Calculated properties

When Eu2FeH6 [Fm-3m] (+0.5% biaxial strain in the (001) plane) is calculated with HSE, the volume is 11.0 Å^3/atom.

We ran r²SCAN on tetragonal sodium lithium indium selenide (NaLiIn2Se4) [I-4, #82] and found that its volume is 28.6 Å^3/atom.

When tetragonal strontium manganese tin germanide (Sr4Mn4Sn3Ge) [I4mm, #107] is calculated with GGA-PBEsol (remark: not the ground state), the volume is 25.5 Å^3/atom.

When monoclinic strontium lead telluride (SrPb5Te6) [C2/m, #12] is calculated with GGA-PBEsol, the volume is 34.0 Å^3/atom.

We ran GGA-PBEsol on monoclinic In2PbBr2I2 [C2/m, #12] (under biaxial strain of +0.8% in the (100) plane) and found that its volume is 37.1 Å^3/atom.

We ran rVV10 on rhombohedral Sr2AsPS6 [R3, #146] and found that its volume is 25.8 Å^3/atom.

When tetragonal Ba-Mg-Ga compound BaMgGa3 [I-4m2, #119] is calculated with PET-MAD-S 1.6 (machine-learned potential), the volume is 23.6 Å^3/atom.

When rhombohedral RbBrCl2 [R-3m, #166] is calculated with LDA, the volume is 26.8 Å^3/atom.

We ran SevenNet-0 (machine-learned potential) on PtPd2 [P-3m1] (+3% biaxial strain in the (0001) plane) and found that its volume is 16.1 Å^3/atom.

When Mn2PtNi9 [P-3m1] is calculated with GGA-PBEsol, the volume is 11.1 Å^3/atom.

We ran HSE on Al2Sn2Se3S [Fmm2] and found that its volume is 25.9 Å^3/atom.

When Ta4Nb3 [P6/mmm] is calculated with r²SCAN, the volume is 18.4 Å^3/atom.

When hexagonal barium gold oxide (BaAuO2) [P6_3/mmc, #194] is calculated with MACE-MPA-0 (machine-learned potential), the volume is 23.9 Å^3/atom.

We ran r²SCAN on hexagonal Ca-Ag-Ga compound CaAg2Ga3 [P6/mmm, #191] and found that its volume is 19.2 Å^3/atom.

We ran r2SCAN+D3(BJ) on monoclinic cesium sodium zinc oxide (CsNaZnO2) [C2/c, #15] and found that its volume is 16.2 Å^3/atom.

We ran GGA-PBEsol on orthorhombic CdBeSSe [Pmn2_1, #31] and found that its volume is 20.4 Å^3/atom.

When GeSi7 [R3] is calculated with r²SCAN, the volume is 18.6 Å^3/atom.

When tetragonal rubidium lithium copper sulfide (RbLi2CuS2) [I4/mmm, #139] is calculated with HSE, the volume is 22.0 Å^3/atom.

When cubic Ti-Au-Zn compound TiAuZn2 [F-43m, #216] is calculated with PET-MAD-S 1.6 (machine-learned potential), the volume is 15.4 Å^3/atom.

We ran HSE on Ge3Si6C [Cm] and found that its volume is 18.7 Å^3/atom.

When cubic Zr-Ru-Al compound ZrRuAl2 [F-43m, #216] is calculated with SCAN+rVV10, the volume is 15.7 Å^3/atom.

We ran Stillinger-Weber (force field) on trigonal Cd3HgS2Te2 [P3m1, #156] and found that its volume is 29.1 Å^3/atom.

We ran LDA on hexagonal HfMoS2Te2 [P-6m2, #187] and found that its volume is 21.9 Å^3/atom.

We ran PET-OMat-S (machine-learned potential) on tetragonal lanthanum iron germanide (La3FeGe) [P4mm, #99] and found that its volume is 28.0 Å^3/atom.

We ran GGA-PBEsol on tetragonal zinc silicon diphosphide (ZnSiP2) [P-4m2, #115] and found that its volume is 18.7 Å^3/atom.

When rhombohedral In2Al5As4Bi3 [R3m, #160] is calculated with r2SCAN+SOC, the volume is 28.2 Å^3/atom.

We ran GGA-PBEsol on monoclinic strontium palladium platinum arsenide (Sr2PdPtAs2) [Pc, #7] and found that its volume is 22.7 Å^3/atom.

We ran HISS on tetragonal Ta-Pd compound TaPd [P4/nmm, #129] (-0.8% uniaxial deformation along [100]) and found that its volume is 16.2 Å^3/atom.

When SrLaAgIn [F-43m] is calculated with r2SCAN-L, the volume is 30.6 Å^3/atom.

We ran LAK on cubic Ni-Pd-Zn compound NiPd2Zn [Fm-3m, #225] and found that its volume is 14.4 Å^3/atom.

We ran GGA-PBEsol on NiAs-type titanium monoarsenide and found that its volume is 17.1 Å^3/atom.

When tetragonal YCuOS [P4/nmm, #129] (at p = 5 GPa) is calculated with Hartree-Fock, the volume is 16.3 Å^3/atom.